Simulation summary

wurtzite AlN with Y on 41.7% of the cation sites (stress-free, one quasi-random Al28Y20N48 cell, uniform polarization reversal through the layered hexagonal structure) was studied in r2SCAN+rVV10 (remark: not checked against measurements), where its energy barrier to polarisation reversal, ΔEb equals 158.2 meV per formula unit and its ΔE between final and initial polarization states, E_final − E_initial, with dopants kept on their original sites equals -9.2 meV per formula unit. Within RPBE//rev-vdW-DF2, O₃ adsorbed on the Ni(111) surface (remark: the same calculation in rev-vdW-DF2 missed its lab check; a stray imaginary mode, so a lower structure may lie near; some starts fell apart, so it may be short-lived) is found to have an adsorption energy, with more negative values meaning stronger binding of -1.99 eV and a ΔEf [H₂O(g)/H₂(g) reference] of 6.57 eV.